{"compound": "acid hydrolysis of the Si–C bond in the low-k organosilicate cluster model Si(OH)3-CH3 by aqueous H3O⁺", "system": "4 further explicit waters, etchant at 1 mol/L, dissociative path", "method": "PBE0-D3(BJ)/SMD//B3LYP-D4", "remark": "this method missed its lab check; no saddle was found, so a constrained structure stands in for it; probably too high, as the hydronium must stay beside the bond", "relative Gibbs energy of transition state 3 (Si-O formation and 2 H transfers, separated reactants = 0, 25 °C) [kJ mol⁻¹]": 142.1}
{"compound": "amorphous InZnO_x (In/Zn = 1/2)", "system": "Zn atom (bonded to 3 O; to 4 O without the defect; 1.63 Å from the defect) at an O vacancy (charge 0; the missing O was bonded to 4 Zn; nearest metals Zn at 1.4 Å, Zn at 1.6 Å, Zn at 1.7 Å, Zn at 2.3 Å and Zn at 3.1 Å)", "method": "r2SCAN", "remark": "not checked against measurements; a learned potential made the glass; with the core hole its sign may differ", "initial-state Zn 1s core-level binding energy shift relative to the Zn average in the defect-free film [eV]": 0.73, "initial-state Zn 1s core-level binding energy shift relative to the same atom in the defect-free structure [eV]": 0.81}
{"compound": "α-quartz SiO2", "space_group": "P3_221", "system": "S(O)-C(Si) pair, in its lowest form at each charge", "method": "DD-r2SCAN", "remark": "the supercell may bias an open shell's anisotropy; not checked against measurements", "∂E^f/∂ε_biax, (001) plane, tensile ε > 0, q = +1, E_F = VBM [meV/%]": 3, "strain sensitivity of the defect formation energy under [100] uniaxial tensile stress, signed minimum over orientations (q = +1, Fermi level at VBM) [meV/%]": -54, "strain coefficient of the formation energy (tension positive) for uniaxial loading along [100] with free lateral relaxation, most positive over orientations, charge +1, Fermi level at E_V [meV/%]": 61}
{"compound": "hydrogen-terminated silicon (110) surface (one H per topmost atom) after replacing 4.8 hydrogen atoms per square nanometer with fluorine", "system": "recoil ejection of SiF from the surface, kick along the outward normal to the group SiF as a whole, which has 3 Si-Si bonds to the surface and whose Si lies 1.29 Å below the highest atom, 1.25 nm² cell at 0 K, one trajectory after a recoil of 9.502 eV", "method": "r2SCAN molecular dynamics", "ΔE_pot(t = 101.49 fs) [eV]": 7.24}
{"compound": "Zr substituting for Si near the interface of orthorhombic-phase Hf0.5Zr0.5O2(100) on amorphous SiO2", "system": "1.1 Å into the amorphous SiO2 from interface 1, at a site bonded to 4 O", "method": "HSE06", "remark": "one site in one model; shallow levels aren't counted", "stable charge q for E_F at the VBM of orthorhombic Hf0.5Zr0.5O2 [e]": 2, "thermodynamically stable charge state at E_F = E_CBM of orthorhombic Hf0.5Zr0.5O2 [e]": 0.00}
{"compound": "rock salt MgO", "system": "Ag(Mg), net spin 1 μB at charge 0 and 0 μB at charge -1", "method": "r2SCAN", "remark": "such energies were too low in their lab check", "vertical PL energy, conduction band electron captured by the defect at q = 0 [eV]": 2.38, "vertical photoionisation energy for electron release from charge state -1 [eV]": 4.70, "vertical emission energy for radiative capture of a hole by the defect in charge state -1 [eV]": 0.99, "vertical hole photoionization energy of the defect in charge state 0 [eV]": 3.31}
{"compound": "hydroxylated wurtzite ZnO(0001), with 5.6 bridging OH per nm²", "system": "surface O atom (bonded to 2 Zn, and to Ga of the adsorbate; 0.1 Å above the adsorbate-free surface's top heavy atom) beside the adsorbed product of the step O-H* + O-GaMe2* → (O)2GaMe* + CH4 (earlier: GaMe3 binds at O-H and loses Me as CH4), coverage 0.92 per nm²", "method": "r2SCAN+rVV10", "remark": "the slab has an unscreened polarization field; the product may have lower forms", "minimum O–Zn bond length [Å]": 2.02, "length of the longest oxygen–zinc bond [Å]": 2.07, "O–Ga bond length to the adsorbate [Å]": 1.87}
{"compound": "scission of surface-bound HCOOH into surface-bound HCO and OH on Pt(111)", "method": "harmonic transition-state theory on r2SCAN+rVV10//rev-vdW-DF2", "remark": "the same calculation in rev-vdW-DF2 missed its lab check on barriers", "base-10 logarithm of the forward reaction rate constant in s⁻¹ at 200 °C": 4.5, "base-10 logarithm of the forward reaction rate constant in s⁻¹ at 300 °C": 5.8, "base-10 logarithm of the forward reaction rate constant in s⁻¹ at 400 °C": 6.7, "base-10 logarithm of the per-site reverse rate constant in s⁻¹ at 300 °C and unit coverages": 10.1, "reactive sticking coefficient at 300 °C (log10)": -3.6}
{"compound": "fluorinated (-111) surface of monoclinic HfO2 with 18.3 fluorine atoms per square nanometer", "system": "one impact of a neutral 25 eV He atom, incident along the normal, aimed at a point 0.1 Å from the highest Hf atom, on a line that passes 0.54 Å from F 1.8 Å above the top and 0.10 Å from Hf at the top, slab at 0 K, depths below the host's highest atom, negative above it", "method": "r2SCAN molecular dynamics", "remark": "one trajectory, not a mean", "distance of the incident particle from the nearest target atom 0.4 fs into the simulation [Å]": 2.77, "distance of the incident particle from the nearest target atom 2.2 fs into the simulation [Å]": 2.14, "distance of the incident particle from the nearest target atom 4.1 fs into the simulation [Å]": 1.52, "distance of the incident particle from the nearest target atom 6.2 fs into the simulation [Å]": 1.00, "distance of the incident particle from the nearest target atom 7.2 fs into the simulation [Å]": 0.92, "distance of the incident particle from the nearest target atom 9.4 fs into the simulation [Å]": 1.30}
{"compound": "amorphous InGaO_x (In/Ga = 1/2)", "system": "In atom (with a share of the trapped electrons; neighbours O at 2.18, 2.20, 2.35 and 2.49 Å; nearest metal In at 2.78 Å; 4.08 Å from the defect) at interstitial H (charge -1; as a hydroxyl; nearest metals Ga at 2.3 Å, Ga at 2.5 Å, Ga at 2.5 Å, Ga at 2.6 Å and In at 3.0 Å)", "method": "r2SCAN", "remark": "not checked against measurements; a learned potential made the glass; metals trap two of the electrons, and in HSE06 such forms are almost never as stable as charge +1; includes a lasting rearrangement of the glass; without the cell's charged background, about 0.2 eV higher per unit of positive charge; with the core hole its sign may differ", "initial-state In 1s core-level binding energy shift relative to the In average in the defect-free film [eV]": 0.10, "initial-state In 1s core-level binding energy shift relative to the same atom in the defect-free structure [eV]": 0.04}
{"compound": "alpha-Al2O3", "space_group": "R-3c", "system": "N(O)-Ga(Al) pair, charge 0, spin 1/2, about C1 symmetry, nucleus: O with 4 Al at 1.87 to 2.02 Å, 2.66 Å from the atom with the most spin", "method": "r2SCAN on HSE06 geometries", "¹⁷O quadrupole coupling constant [MHz]": 2.30, "net unpaired spin inside the atomic Voronoi polyhedron [electrons]": 0.047}
{"compound": "zinc-blende ZnS", "space_group": "F-43m", "system": "vacancy of S next to interstitial H, charge -1, C2v symmetry, local vibrational mode: the 3rd highest of 3, a bend or wag of H across its bonds to Zn and Zn", "method": "RPBE at r2SCAN's lattice", "remark": "the cell may be too small", "vibrational wavenumber in the harmonic approximation using a cell with 64 sites and a single k point [cm⁻¹]": 506}
{"compound": "dissociation of adsorbed cyclo[CH2CH2CH2CH2CH2CH2] into adsorbed cyclo[CH2CH2CH2CH2CH2CH] and adsorbed H on the Si/Ti-terminated C54-TiSi2(131) slab (axis convention a < b < c)", "method": "rev-vdW-DF2", "remark": "not checked against measurements", "reaction energy with each species adsorbed separately [eV]": 0.24}
{"compound": "Nb single atom + V_S(top) + V_S(bottom), nearest pair, in free-standing 1T-HfS2 monolayer", "method": "rev-vdW-DF2 on r2SCAN+rVV10 geometries", "remark": "not checked against measurements", "trans-sheet penetration energy barrier measured from the as-landed position [eV]": 1.76}
{"compound": "SnO2", "space_group": "P4_2/mnm", "system": "rutile-type structure, in tension along [001], other stresses relaxed", "method": "r2SCAN", "remark": "past the first instability in r2SCAN", "volume strain ε_V in tension at ε = 22.5% [%]": 7.5, "volume strain ε_V in tension at ε = 25% [%]": 8.7, "volume strain ε_V in tension at ε = 27.5% [%]": 9.7, "volume strain ε_V in tension at ε = 30% [%]": 10.9, "volume strain ε_V in tension at ε = 32.5% [%]": 12.1, "volume strain ε_V in tension at ε = 35% [%]": 13.4}
{"compound": "sigma-5 (210)[001] symmetric tilt grain boundary in fcc Au with Cl impurity", "system": "one solute atom per 0.76 nm²", "method": "r2SCAN", "remark": "not checked against measurements", "solute energy at the fracture surface, left in place after cleavage, relative to substitutional solution in bulk Au (negative = segregates) [eV]": -2.08}
{"compound": "gaseous Fe(C12H12) (C12H12 has SMILES c1c[cH-]c(CCc2ccc[cH-]2)c1)", "system": "from the crystal with space group Pbca, 8 formula units per primitive cell", "method": "rev-vdW-DF2", "dipole moment μ [D]": 0.62, "average Fe–C bond length [Å]": 2.026}
{"compound": "the gas-phase abstraction IrCl(CO)3 + CH3 → Ir(CO)3 + CH3Cl", "method": "transition-state theory with Eckart tunneling on ωB97M-V//ωB97X-D3(BJ)", "remark": "not checked against measurements; strong spin-orbit coupling is left out", "log10 of the fraction of collisions leading to reaction at 100 °C (high-pressure limit)": -14.5, "log10 of the fraction of collisions leading to reaction at 200 °C (high-pressure limit)": -12.1, "log10 of the fraction of collisions leading to reaction at 300 °C (high-pressure limit)": -10.6, "log10 of the fraction of collisions leading to reaction at 400 °C (high-pressure limit)": -9.5}
{"compound": "reaction Ru(dmbd)(CO)3* + O* → Ru(dmbd)(CO)2* + CO2* on Ru(10-15) precovered with 5.9 O per nm²", "system": "1.69 nm² cell, dmbd: 2,3-dimethylbutadiene", "method": "harmonic transition-state theory on r2SCAN+rVV10//rev-vdW-DF2", "remark": "the same calculation in rev-vdW-DF2 missed its lab check on clean surfaces' barriers; the layer rearranges into a higher form than its reference, and a lower one may exist; the search may have missed a lower arrangement of the layer; may be too fast, as any rise to the separated fragments isn't counted", "200 °C forward rate constant per site at unit coverages, log10(k/s⁻¹)": 0.8, "300 °C forward rate constant per site at unit coverages, log10(k/s⁻¹)": 2.9, "400 °C forward rate constant per site at unit coverages, log10(k/s⁻¹)": 4.4}
{"compound": "pristine NiSi(010) in the Pnma setting with b as the smallest lattice parameter", "system": "I atom (in I2Ti; bonded to Ti, and to Ni of the surface; one of 2 alike) of reacted TiI4 (split into I2Ti (on Ni and Si), I (on Si) and I (on Ni)), coverage 0.89 per nm²", "method": "PBEsol ΔSCF on r2SCAN+rVV10 geometries", "remark": "not checked against measurements; the thin slab distorts; the surface is metastable, as it has a lower form; other products may be lower", "core-level I 3d5/2 binding-energy shift (relative to I bonded to Ti in gaseous titanium tetraiodide, after adding the adsorbate-free surface's work function) [eV]": -2.18}
{"compound": "6-atom Fe nanocluster on adsorbate-free beta-Si3N4(0001)", "system": "lowest form found, unreacted with the surface", "method": "r2SCAN+rVV10", "remark": "this method missed its lab check; an atom lies within the surface; its magnetic state differs between methods; the surface is metastable, as it has a lower form; the flat form isn't level", "ΔE for detaching one adatom to infinite separation on the surface [eV]": -0.12}
{"compound": "loss of one H atom from adsorbed CH3CH(CH3)OH to the Mo(110) surface, leaving CH3CH(CH2)OH* and H*, at a (CH3)3CN precoverage of 2.9 per nm²", "system": "1.75 nm² cell", "method": "RPBE//rev-vdW-DF2", "remark": "the reactant is unbound in this method, so this means little", "activation barrier relative to the adsorbed reactant [eV]": 1.12}
{"compound": "nitrogen vacancy near the Al2O3/GaN(0001) interface", "system": "0.9 Å into the GaN from interface 2, the N face, (000-1), of GaN against Al2O3", "method": "HSE06", "remark": "one site in one model; a metastable level; a lower state of another sort isn't counted; this method missed its lab check", "thermodynamic charge transition level ε(+3/+2) referenced to the GaN valence band maximum [eV]": 0.83}
{"compound": "InGaZnO4", "space_group": "P2/m", "system": "interstitial O next to interstitial O, with its cations ordered, net spin 1 μB at charge +1 and 0 μB at charge 0", "method": "HSE06", "remark": "one charge is never the lowest (negative U); the pair isn't bound at some charges", "configuration-coordinate difference ΔQ between the q = +1 and q = 0 equilibrium geometries [amu^½ Å]": 4.77, "largest atomic displacement between the +1 and 0 charge states [Å]": 0.68}